Within r2SCAN+rVV10//rev-vdW-DF2, *NH$_{2}$N → *NHN + *H over Ru(10$\bar{1}$1) (remark: the same calculation in rev-vdW-DF2 missed its lab check) is found to have an activation energy from the adsorbed reactant of 0.74 eV.

Within RPBE//rev-vdW-DF2, H$_{2}$_ad → 2 H_ad on Mo(321) (remark: it probably has a faster way to split) is found to have an activation energy from the adsorbed reactant of 0.03 eV and a TS energy vs. gas-phase reactant of -0.24 eV.